First-principles data

[PBEsol ΔSCF on r2SCAN geometries] elemental silicon, bismuth-silicon pair (Bi_Si–Si_i), charge -1, atom: Si with 3 Si at 2.28 to 2.34 Å and 1 Bi at 2.52 Å, part of the defect (remark: such values missed their lab check; one k-point can split like atoms by about 0.3 eV; the frozen core may make Si's shifts 10 to 20% too large): core-level Si 2p binding-energy shift (relative to the perfect crystal) = -0.64 eV
[PBEsol ΔSCF on HSE06 geometries] SiO2 on Si(110), Si atom (bonded to 4 Si at 2.36 to 2.52 Å; 3.5 Å from the defect's centre; 8.5 Å into the Si from the interface) at a Si vacancy (charge 0; 6.7 Å into the Si from the interface) in a stack (remark: atoms' shifts narrowly missed their lab check; one small model of the interface; the frozen core made Si's shifts 12% too large in test molecules): core-level Si 2p binding-energy shift (relative to the same atom without the defect) = 0.13 eV, initial-state part of the Si 2p shift (relative to the same atom without the defect) = 0.28 eV, final-state (screening) part of the Si 2p shift (relative to the same atom without the defect) = -0.15 eV